DFT results

When the (100) tetragonal Fe4YAs2 surface (P42/mnm) (3.6 Å film) is calculated with HSE06 hybrid DFT (remark: doubtful), the work function is 4.28 eV. We ran DFT (PBEsol) on orthorhombic ordered CsMgZn3As0.5P2.5 (Fmm2) and found that its electron effective mass is 0.23 m_e. We ran r2SCAN meta-GGA on an In_Mg center in rhombohedral AlAu4Sc2Mg (R-3m) (1 in 4) and found that its substitution energy is 0.34 eV. We ran r2SCAN+rVV10 on the (110) tetragonal PdTi surface (P4/mmm) (3.9 Å film) and found that its work function is 3.99 eV.